Simulation summary

With RPA+ on r2SCAN's orbitals, we obtain for diffusion of interstitial Ta in ordered zinc-blende GeSi (neutral charge state, unpaired electrons: 1) (remark: If the spin changes on the way, to 3 unpaired electrons, the barrier in r2SCAN could be as low as 2.05 eV; If the spin changes on the way, to 3 unpaired electrons, the barrier in HSE06 could be as low as 2.01 eV; r2SCAN's gap at that k-point is only 0.44 eV in one structure, and the RPA is unsure at small gaps) a migration barrier (in all three dimensions) of 2.29 eV.